First-principles data

formula & space group & case & method & remark & net magnetic moment [μB per atom] \\
\hline
tetragonal LaPdMnGe$_2$ & I$\bar{4}$m2 & - & r2SCAN+rVV10 & - & 0.83 \\
cubic TiIrCoIn & F$\bar{4}$3m & on the lattice of ScIrCoIn & optB88-vdW+SOC & - & 0.25 \\
orthorhombic ScTiCo$_2$ & Cmmm & - & PBEsol & doubtful: two programs disagree under PBEsol & 0.22 \\
triclinic MgBeCu$_2$F$_8$ & P$\bar{1}$ & - & HISS & - & 0.17 \\
cubic Sr$_2$LuFeO$_6$ & Fm$\bar{3}$m & - & vdW-DF2 & not the ground state & 0.30 \\
tetragonal BaMnAs & P4/nmm & - & r²SCAN & doubtful: it relaxed to a cell whose proportions differ from the given one's by over 8% & 1.32 \\
In2MnCdF6 & Fm-3m & on the lattice of In2MnZnF6 & OFR2 & - & 0.50 \\
monoclinic Cu$_2$Ge$_3$O$_8$ & C2/m & - & SOGGA & not the ground state & 0.15 \\